orthorhombic Co3Cu4 (#44), (110) slab, slab thickness = 10.1 Å by DFT (r2SCAN) => work function Φ 4.84 eV
Cr2MoVN4 (P-6m2), (11-20) surface, 5.5 Å film by DFT (r2SCAN) => work function Φ 4.18 eV
RhCu4Zn5 (P4/mmm), (101) surface, 5.8 Å film by DFT (PBEsol) => work function Φ 4.30 eV
Y3PtAl3Si2 (P-62m), (10-10) surface, 5.9 Å film by MS-B86bl => work function Φ 2.98 eV
orthorhombic TiW2NbO8 (#35), (010) slab, slab thickness = 3.4 Å by DFT (LDA) => work function Φ 5.22 eV
tetragonal MgAgCu (#129), (100) slab, slab thickness = 7.6 Å by DFT (PBEsol) => work function Φ 3.97 eV
EuCdPb (P63mc), (11-20) surface, 10.0 Å film by DFT (PBEsol) => work function Φ 3.67 eV
orthorhombic Ti2Sn (#62), (001) slab, slab thickness = 12.8 Å by DFT (PBEsol) => work function Φ 3.47 eV
TaIr8 (I4/mmm), (100) surface, 8.2 Å film by BLYP => work function Φ 4.14 eV
trigonal EuCd2Sb2 (#164), (0001) slab, slab thickness = 22.3 Å by DFT (PBEsol) => work function Φ 3.79 eV
KMnSb (P4/nmm), (100) surface, 11.4 Å film by SCAN+rVV10 (remark: not the ground state) => work function Φ 2.88 eV
tetragonal Ta2MoPd (#123), (110) slab, slab thickness = 4.6 Å by DFT (PBEsol) => work function Φ 4.48 eV
rhombohedral Ti7Sn4 (#166), (10-11) slab, slab thickness = 4.8 Å by DFT (PBEsol) => work function Φ 4.00 eV
tetragonal W5Mo (#123), (110) slab, slab thickness = 4.5 Å by DFT (r2SCAN) => work function Φ 4.61 eV
tetragonal W2CoPt (#139), (100) slab, slab thickness = 3.8 Å by EV93 => work function Φ 4.03 eV
TiNb3Ga2, slab model of the (010) surface, thickness ≈ 13 Å, indices referred to the ordered cell, In substituted for the outermost Ga by DFT (PBEsol) => work function Φ 4.48 eV